Relaxed structures from a DFT study of these cases:
- Ag in place of one Ti atom 1.0 Å below the Si-terminated C49-TiSi2(021) surface; axes a < c < b
- Ag in place of one Ti atom 1.3 Å below the Si-terminated C49-TiSi2(021) surface; axes a < c < b
- Ag in place of one Ti atom 4.2 Å below the Si-terminated C49-TiSi2(021) surface; axes a < c < b
- Ag in place of one Ti atom 4.5 Å below the Si-terminated C49-TiSi2(021) surface; axes a < c < b

They can include metastable forms, forms that only their symmetry keeps from distorting, and reference structures, such as a clean host or a free molecule. Many lattices were held, and may come from another functional. Learned potentials proposed many of the starting structures, and made any amorphous part.

A slab (1 Ag, 48 Si and 23 Ti atoms), relaxed in rev-vdW-DF2 with the first 24 atoms held:
72
Lattice="9.3262 0 0 -3.2944 8.7249 0 0 0 25.3" pbc="T T F"
Si 5.663 0.383 5.5
Si 7.674 3.291 5.5
Si 0.358 6.2 5.5
Si 3.088 2.163 5.871
Si 5.099 5.072 5.871
Si -2.217 7.98 5.871
Ti 8.273 0.728 6.526
Ti 0.958 3.636 6.526
Ti 2.968 6.545 6.526
Ti 5.544 2.615 6.798
Ti -1.771 5.523 6.798
Ti 0.239 8.431 6.798
Si 1.403 1.179 7.454
Si 3.414 4.087 7.454
Si 5.425 6.996 7.454
Si 6.144 0.051 7.824
Si 8.154 2.959 7.824
Si 0.839 5.868 7.824
Si 4.296 1.328 8.66
Si 6.307 4.237 8.66
Si -1.009 7.145 8.66
Si 9.037 0.2 9.031
Si 1.721 3.109 9.031
Si 3.732 6.017 9.031
Ti 6.912 1.671 9.693
Ti -0.405 4.578 9.707
Ti 1.605 7.485 9.693
Ti 2.18 0.65 10.008
Ti 4.183 3.548 10.008
Ti 6.197 6.462 10.003
Si 0.046 2.121 10.639
Si 2.053 5.024 10.639
Si 4.06 7.939 10.617
Si 4.785 0.99 10.995
Si 6.79 3.893 10.993
Si -0.517 6.814 10.993
Si 4.958 5.157 11.846
Si -2.346 8.082 11.847
Si 2.944 2.263 11.872
Si 7.664 1.152 12.209
Si 2.357 6.964 12.209
Si 0.356 4.052 12.252
Ti 5.543 2.587 12.871
Ti -1.754 5.511 12.852
Ti 0.264 8.442 12.871
Ti 4.836 7.402 13.066
Ti 0.803 1.583 13.152
Ti 2.824 4.506 13.152
Si 6.036 0.125 13.883
Si 7.987 3.039 13.851
Si 0.705 5.996 13.851
Si 3.438 1.921 14.219
Si 5.47 4.823 14.158
Si -1.853 7.72 14.158
Si 8.792 0.2 14.98
Si 1.588 3.2 15.036
Si 3.646 6.246 14.98
Si 6.186 2.09 15.504
Si -0.974 4.972 15.503
Si 0.955 8.016 15.504
Ti 6.202 6.458 15.926
Ti 2.022 0.62 15.96
Ti 4.155 3.706 15.959
Ti -0.536 2.43 16.318
Ti 1.558 5.46 16.318
Si 6.712 3.918 17.016
Si -0.568 6.878 17.017
Si 4.183 1.407 17.231
Si 3.988 6.313 17.303
Si 5.554 8.581 17.303
Si 1.96 2.943 17.352
Ag 2.955 8.7 17.356

A slab (1 Ag, 48 Si and 23 Ti atoms), relaxed in rev-vdW-DF2 with the first 24 atoms held:
72
Lattice="9.3262 0 0 -3.2944 8.7249 0 0 0 25.3" pbc="T T F"
Si 5.663 0.383 5.5
Si 7.674 3.291 5.5
Si 0.358 6.2 5.5
Si 3.088 2.163 5.871
Si 5.099 5.072 5.871
Si -2.217 7.98 5.871
Ti 8.273 0.728 6.526
Ti 0.958 3.636 6.526
Ti 2.968 6.545 6.526
Ti 5.544 2.615 6.798
Ti -1.771 5.523 6.798
Ti 0.239 8.431 6.798
Si 1.403 1.179 7.454
Si 3.414 4.087 7.454
Si 5.425 6.996 7.454
Si 6.144 0.051 7.824
Si 8.154 2.959 7.824
Si 0.839 5.868 7.824
Si 4.296 1.328 8.66
Si 6.307 4.237 8.66
Si -1.009 7.145 8.66
Si 9.037 0.2 9.031
Si 1.721 3.109 9.031
Si 3.732 6.017 9.031
Ti 6.912 1.67 9.692
Ti -0.403 4.578 9.705
Ti 1.605 7.485 9.694
Ti 2.178 0.648 10.009
Ti 4.184 3.55 10.008
Ti 6.195 6.462 10.005
Si 0.046 2.118 10.638
Si 2.055 5.025 10.638
Si 4.06 7.939 10.621
Si 4.786 0.99 10.994
Si 6.794 3.897 10.992
Si -0.522 6.812 10.992
Si 2.942 2.266 11.862
Si 4.961 5.158 11.853
Si -2.352 8.08 11.852
Si 7.662 1.148 12.21
Si 0.357 4.053 12.243
Si 2.356 6.963 12.211
Ti 5.55 2.596 12.859
Ti -1.762 5.514 12.855
Ti 0.259 8.437 12.862
Ti 4.833 7.399 13.078
Ti 0.798 1.585 13.151
Ti 2.828 4.508 13.151
Si 7.995 3.053 13.838
Si 0.697 5.982 13.845
Si 6.037 0.119 13.895
Si 3.452 1.92 14.193
Si 5.462 4.825 14.178
Si -1.86 7.72 14.17
Si 8.799 0.21 14.995
Si 1.612 3.2 15.02
Si 3.629 6.246 14.999
Si 6.242 2.072 15.453
Si -0.996 4.987 15.515
Si 0.947 7.983 15.466
Ti 2.063 0.642 15.934
Ti 4.17 3.632 15.971
Ti 6.172 6.488 15.954
Ti -0.509 2.457 16.306
Ti 1.542 5.449 16.314
Si 6.715 3.876 17.025
Si -0.591 6.911 17.013
Si 4.351 1.295 17.149
Si 1.938 2.941 17.332
Si 4.005 6.11 17.318
Si 5.416 8.656 17.3
Ag 2.582 8.115 17.683

A slab (1 Ag, 48 Si and 23 Ti atoms), relaxed in rev-vdW-DF2 with the first 24 atoms held:
72
Lattice="9.3262 0 0 -3.2944 8.7249 0 0 0 25.3" pbc="T T F"
Si 5.663 0.383 5.5
Si 7.674 3.291 5.5
Si 0.358 6.2 5.5
Si 3.088 2.163 5.871
Si 5.099 5.072 5.871
Si -2.217 7.98 5.871
Ti 8.273 0.728 6.526
Ti 0.958 3.636 6.526
Ti 2.968 6.545 6.526
Ti 5.544 2.615 6.798
Ti -1.771 5.523 6.798
Ti 0.239 8.431 6.798
Si 1.403 1.179 7.454
Si 3.414 4.087 7.454
Si 5.425 6.996 7.454
Si 6.144 0.051 7.824
Si 8.154 2.959 7.824
Si 0.839 5.868 7.824
Si 4.296 1.328 8.66
Si 6.307 4.237 8.66
Si -1.009 7.145 8.66
Si 9.037 0.2 9.031
Si 1.721 3.109 9.031
Si 3.732 6.017 9.031
Ti 6.911 1.664 9.696
Ti -0.405 4.579 9.694
Ti 1.611 7.488 9.696
Ti 2.172 0.643 10.003
Ti 4.187 3.557 10.003
Ti 6.197 6.461 10.018
Si 0.048 2.11 10.629
Si 2.065 5.026 10.629
Si 4.08 7.925 10.636
Si 4.783 0.992 10.993
Si 6.784 3.895 10.981
Si -0.521 6.82 10.981
Si 2.949 2.26 11.852
Si 4.993 5.136 11.931
Si -2.315 8.056 11.931
Si 7.669 1.138 12.222
Si 0.351 4.056 12.205
Si 2.37 6.966 12.222
Ti 5.536 2.621 12.845
Ti -1.77 5.522 12.817
Ti 0.23 8.437 12.845
Ti 0.805 1.602 13.126
Ti 2.807 4.499 13.125
Ti 4.845 7.396 13.155
Si 6.011 0.143 13.82
Si 7.994 3.054 13.777
Si 0.693 5.985 13.777
Si 3.472 1.899 14.181
Si 5.621 4.847 14.345
Si -1.823 7.571 14.345
Si 9.001 0.237 15.031
Si 1.614 3.183 14.983
Si 3.685 6.036 15.031
Si -1.098 5.058 15.372
Si 6.275 2.087 15.455
Si 0.99 7.935 15.454
Ti 2.164 0.723 15.992
Ti 4.111 3.538 15.993
Ti -0.565 2.589 16.214
Ti 1.399 5.433 16.214
Ti 3.537 8.3 16.296
Si 4.719 1.037 17.024
Si 6.667 3.995 16.998
Si -0.66 6.894 16.996
Si 1.791 3.061 17.316
Si 9.18 0.348 17.391
Si 3.64 5.83 17.392
Ag 6.077 6.542 17.415

A slab (1 Ag, 48 Si and 23 Ti atoms), relaxed in rev-vdW-DF2 with the first 24 atoms held:
72
Lattice="9.3262 0 0 -3.2944 8.7249 0 0 0 25.3" pbc="T T F"
Si 5.663 0.383 5.5
Si 7.674 3.291 5.5
Si 0.358 6.2 5.5
Si 3.088 2.163 5.871
Si 5.099 5.072 5.871
Si -2.217 7.98 5.871
Ti 8.273 0.728 6.526
Ti 0.958 3.636 6.526
Ti 2.968 6.545 6.526
Ti 5.544 2.615 6.798
Ti -1.771 5.523 6.798
Ti 0.239 8.431 6.798
Si 1.403 1.179 7.454
Si 3.414 4.087 7.454
Si 5.425 6.996 7.454
Si 6.144 0.051 7.824
Si 8.154 2.959 7.824
Si 0.839 5.868 7.824
Si 4.296 1.328 8.66
Si 6.307 4.237 8.66
Si -1.009 7.145 8.66
Si 9.037 0.2 9.031
Si 1.721 3.109 9.031
Si 3.732 6.017 9.031
Ti 6.921 1.653 9.711
Ti -0.415 4.585 9.696
Ti 1.626 7.482 9.71
Ti 2.18 0.647 10.012
Ti 4.186 3.549 10.012
Ti 6.193 6.464 10.009
Si 0.058 2.127 10.629
Si 2.052 5.011 10.629
Si 4.068 7.934 10.605
Si 4.763 1.005 10.985
Si 6.78 3.901 10.993
Si -0.528 6.82 10.994
Si 2.951 2.258 11.882
Si 4.958 5.166 11.904
Si -2.353 8.078 11.905
Si 7.659 1.242 12.206
Si 0.328 4.072 12.23
Si 2.271 6.937 12.206
Ti 5.543 2.601 12.862
Ti -1.794 5.538 12.865
Ti 0.251 8.437 12.863
Ti 0.808 1.625 13.148
Ti 2.787 4.486 13.148
Ag 4.689 7.509 13.281
Si 5.884 0.23 13.889
Si 7.988 3.088 13.858
Si 0.659 5.978 13.857
Si 3.467 1.901 14.235
Si 5.517 4.739 14.272
Si -1.755 7.703 14.275
Si 1.614 3.182 15.041
Si 9.005 0.313 15.08
Si 3.614 6.008 15.078
Si 6.292 2.12 15.546
Si -1.054 5.027 15.502
Si 0.966 7.906 15.548
Ti 6.118 6.515 16.027
Ti 2.128 0.71 16.069
Ti 4.108 3.574 16.069
Ti -0.545 2.55 16.305
Ti 1.443 5.425 16.305
Ti 3.493 8.331 16.306
Si 4.711 1.042 17.091
Si 6.663 4.009 17.079
Si -0.671 6.891 17.08
Si 9.177 0.156 17.392
Si 1.828 3.034 17.373
Si 3.822 5.901 17.391

A slab (1 Ag, 48 Si and 23 Ti atoms), relaxed in rev-vdW-DF2 with the first 24 atoms held:
72
Lattice="9.3262 0 0 -3.2944 8.7249 0 0 0 25.3" pbc="T T F"
Si 5.663 0.383 5.5
Si 7.674 3.291 5.5
Si 0.358 6.2 5.5
Si 3.088 2.163 5.871
Si 5.099 5.072 5.871
Si -2.217 7.98 5.871
Ti 8.273 0.728 6.526
Ti 0.958 3.636 6.526
Ti 2.968 6.545 6.526
Ti 5.544 2.615 6.798
Ti -1.771 5.523 6.798
Ti 0.239 8.431 6.798
Si 1.403 1.179 7.454
Si 3.414 4.087 7.454
Si 5.425 6.996 7.454
Si 6.144 0.051 7.824
Si 8.154 2.959 7.824
Si 0.839 5.868 7.824
Si 4.296 1.328 8.66
Si 6.307 4.237 8.66
Si -1.009 7.145 8.66
Si 9.037 0.2 9.031
Si 1.721 3.109 9.031
Si 3.732 6.017 9.031
Ti 6.895 1.685 9.686
Ti -0.425 4.587 9.686
Ti 1.609 7.484 9.685
Ti 2.173 0.647 9.998
Ti 4.177 3.564 9.993
Ti 6.183 6.466 9.993
Si 0.036 2.124 10.622
Si 2.042 5.028 10.616
Si 4.059 7.947 10.616
Si 4.746 0.941 11.024
Si 6.765 3.92 10.985
Si -0.488 6.861 11.024
Si 2.954 2.254 11.862
Si 4.926 5.191 11.851
Si -2.349 8.075 11.861
Si 7.649 1.16 12.206
Si 0.333 4.068 12.206
Si 2.294 7.011 12.223
Ti 5.53 2.64 12.848
Ti -1.8 5.528 12.849
Ti 0.786 1.606 13.143
Ti 2.793 4.535 13.125
Ti 4.787 7.419 13.125
Ag 0.314 8.377 13.606
Si 7.98 3.08 13.819
Si 6.084 0.211 13.881
Si 0.669 5.865 13.882
Si 3.419 2.044 14.219
Si 5.427 4.845 14.202
Si -1.99 7.713 14.22
Si 8.853 0.316 15.01
Si 1.549 3.239 15.01
Si 3.555 6.139 15.007
Si 6.232 2.154 15.485
Si -1.096 5.042 15.485
Ti 2.045 0.735 16.033
Ti 4.092 3.663 16.038
Ti 6.061 6.511 16.039
Si 0.897 7.977 16.105
Ti -0.58 2.55 16.307
Ti 1.418 5.441 16.36
Ti 3.453 8.385 16.36
Si 6.646 4.003 17.058
Si 4.704 1.308 17.189
Si -0.845 6.77 17.189
Si 9.131 0.151 17.33
Si 1.801 3.038 17.33
Si 3.804 5.968 17.332

A slab (1 Ag, 48 Si and 23 Ti atoms), relaxed in rev-vdW-DF2 with the first 24 atoms held:
72
Lattice="9.3262 0 0 -3.2944 8.7249 0 0 0 25.3" pbc="T T F"
Si 5.663 0.383 5.5
Si 7.674 3.291 5.5
Si 0.358 6.2 5.5
Si 3.088 2.163 5.871
Si 5.099 5.072 5.871
Si -2.217 7.98 5.871
Ti 8.273 0.728 6.526
Ti 0.958 3.636 6.526
Ti 2.968 6.545 6.526
Ti 5.544 2.615 6.798
Ti -1.771 5.523 6.798
Ti 0.239 8.431 6.798
Si 1.403 1.179 7.454
Si 3.414 4.087 7.454
Si 5.425 6.996 7.454
Si 6.144 0.051 7.824
Si 8.154 2.959 7.824
Si 0.839 5.868 7.824
Si 4.296 1.328 8.66
Si 6.307 4.237 8.66
Si -1.009 7.145 8.66
Si 9.037 0.2 9.031
Si 1.721 3.109 9.031
Si 3.732 6.017 9.031
Ti 6.897 1.685 9.687
Ti -0.424 4.586 9.687
Ti 1.61 7.484 9.686
Ti 2.174 0.646 10.002
Ti 4.178 3.564 9.994
Ti 6.184 6.465 9.994
Si 0.037 2.123 10.624
Si 2.042 5.028 10.617
Si 4.06 7.947 10.617
Si 4.749 0.946 11.021
Si 6.766 3.919 10.986
Si -0.491 6.856 11.021
Si 2.954 2.259 11.861
Si 4.929 5.189 11.854
Si -2.354 8.072 11.861
Si 7.65 1.159 12.208
Si 0.334 4.067 12.208
Si 2.302 7.005 12.221
Ti 5.532 2.638 12.851
Ti -1.798 5.526 12.85
Ti 0.79 1.603 13.141
Ti 2.793 4.535 13.127
Ti 4.787 7.418 13.127
Ag 0.295 8.394 13.542
Si 7.983 3.078 13.82
Si 6.079 0.209 13.883
Si 0.668 5.873 13.883
Si 3.422 2.047 14.223
Si 5.432 4.841 14.206
Si -1.99 7.708 14.223
Si 8.853 0.315 15.007
Si 1.548 3.24 15.007
Si 3.563 6.134 15.011
Si 6.235 2.153 15.491
Si -1.095 5.04 15.49
Ti 2.049 0.733 16.027
Ti 4.094 3.66 16.043
Ti 6.064 6.51 16.043
Si 0.903 7.972 16.048
Ti -0.576 2.547 16.307
Ti 1.421 5.444 16.355
Ti 3.451 8.38 16.355
Si 6.651 3.999 17.064
Si 4.699 1.287 17.179
Si -0.828 6.782 17.179
Si 9.131 0.149 17.328
Si 1.802 3.038 17.328
Si 3.804 5.967 17.335
